Crystal & Space group & Functional & Net moment [μB/atom] \\
\hline
Tl$_{2}$GeO$_{3}$ & #36 & DFT-HSE06 & 0.00 \\
SrGa$_{2}$SiO$_{6}$ & #14 & DFT-r2SCAN & 0.00 \\
CdSe & #152 & r2SCAN+rVV10 & 0.00 \\
KHf4Nb2N9 & C2 & DFT-r2SCAN & 0.00 \\
Cs$_{2}$SnTeS$_{4}$ & #140 & r2SCAN+rVV10 & 0.00 \\
SrAcMgAsO$_{6}$ & #131 & DFT-r2SCAN & 0.00 \\
Mg$_{12}$AlB$_{17}$O$_{39}$ & #82 & DFT-r2SCAN & 0.00 \\
Sc$_{4}$Sn$_{3}$O$_{12}$ & #2 & DFT-r2SCAN & 0.00 \\